First-principles data

- Ru2CoAl3 (#129): SevenNet-0 (machine-learned potential) formation energy per atom -0.68 eV per atom
- TaWS2Se2 (#8): DFT (LDA) (remark: doubtful: it includes the strain energy of another functional's geometry) formation energy per atom -0.90 eV per atom
- Ag3Zn4Al4 (#2): DFT-r2SCAN formation energy per atom 0.02 eV per atom
- Hf3Nb3Pd4Al6 (#38): PET-OMAD-S (machine-learned potential) formation energy per atom -0.41 eV per atom
- In4Ga2SbP5 (C2/m): DFT-HSE06 formation energy per atom 0.03 eV per atom
- monoclinic InVO4 (C2/m): WC (remark: doubtful: it includes the strain energy of another functional's geometry) formation energy per atom -2.09 eV per atom
- InAlS3 (#36), isolated sheet, 1-layer-thick film: PET-OMat-S+D3(BJ) (machine-learned potential) formation energy per atom -0.88 eV per atom
- HfTiAuCu (#99): r2SCAN+SOC (remark: doubtful: it includes the strain energy of another functional's geometry) formation energy per atom -0.37 eV per atom
- PdNb2S6 (C2/m): optB88-vdW (remark: doubtful: it includes the strain energy of another functional's geometry) formation energy per atom -1.01 eV per atom
- VPt8 (#139): DFT-r2SCAN formation energy per atom -0.30 eV per atom
- Co3PdNi2 (#156): MACE-MPA-0 (machine-learned potential) formation energy per atom 0.07 eV per atom
- Sr2NiCuP2 (#187): PET-OMat-S (machine-learned potential) formation energy per atom -0.84 eV per atom
- WRh5 (Amm2): DFT-PBEsol formation energy per atom -0.15 eV per atom
- CuAg3Pb2Te6 (P1): PET-MAD-S 1.6 (machine-learned potential) formation energy per atom -0.12 eV per atom
- SrLaCu2Sb2 (P-3m1): MACE-MPA-0 (machine-learned potential) formation energy per atom -0.76 eV per atom
- Pt3Pd7 (#12): DFT-HSE06 (remark: doubtful: it includes the strain energy of another functional's geometry) formation energy per atom -0.03 eV per atom
- HfZr5Si3 (#38): TM formation energy per atom -0.84 eV per atom
- BaMgO2 (#152): WC formation energy per atom -2.75 eV per atom
- Li2SrAsH (#63): SG4 formation energy per atom -0.73 eV per atom
- Ti2Pt3Zn (#12): DFT-HSE06 (remark: doubtful: it includes the strain energy of another functional's geometry) formation energy per atom -0.99 eV per atom
- Ag4SiSe4 (#8): DFT-PBEsol formation energy per atom -0.13 eV per atom
- Zr2ZnIn (P4/mmm): DFT (LDA) (remark: doubtful: it includes the strain energy of another functional's geometry) formation energy per atom -0.32 eV per atom
- YScTaNbO8 (#3): DFT (LDA) (remark: doubtful: it includes the strain energy of another functional's geometry) formation energy per atom -3.54 eV per atom
- RhAsS (#198): DFT-HSE06 formation energy per atom -0.87 eV per atom
- LaHg2 (#191): DFT-PBEsol formation energy per atom -0.59 eV per atom
- Hf2IrPd (#12): DFT-PBEsol formation energy per atom -0.82 eV per atom
- NbCuTe2 (#11): SevenNet-0 (machine-learned potential) formation energy per atom -0.36 eV per atom
- Hf2Rh2Au (#127): r2SCAN+SOC (remark: doubtful: it includes the strain energy of another functional's geometry) formation energy per atom -0.78 eV per atom
- Co2Ag2Cu3 (#12): optPBE-vdW (remark: doubtful: it includes the strain energy of another functional's geometry) formation energy per atom 0.24 eV per atom
- K2TlBr3 (Immm): BLYP (remark: doubtful: it includes the strain energy of another functional's geometry) formation energy per atom -1.60 eV per atom
- Sc2SnS4 (#123): PET-OMat-S (machine-learned potential) formation energy per atom -1.24 eV per atom
- Ta5Nb3C8 (#166): r2SCAN+SOC (remark: doubtful: it includes the strain energy of another functional's geometry) formation energy per atom -0.72 eV per atom